HSE06 ΔSCF on r2SCAN+rVV10 geometries run on amorphous SiO2 with 4.1 Si-CH3 per nm², N atom (bonded to 3 C; one of 2 alike) of intact adsorbed 1,3-dimethylimidazol-2-ylidene, coverage 0.69 per nm² (remark: not checked against measurements; one small patch, and a learned potential made the glass) finished: core-level N 1s binding-energy shift (relative to N bonded to 3 C in gaseous IMe) = 0.75 eV
HSE06 ΔSCF on r2SCAN+rVV10 geometries run on amorphous Si3N4 bearing 4.3 NH2 groups and 4.3 NH groups per square nanometer, N atom (bonded to H and 2 C, and to Si of the surface; donating an H bond to N) of intact adsorbed HNMe2, adsorption density 0.86 nm⁻² (remark: not checked against measurements; one small patch, and a learned potential made the glass; the surface is metastable, as it has a lower form) finished: core-level N 1s binding-energy shift (relative to N bonded to H and 2 C in gaseous HNMe2) = -0.75 eV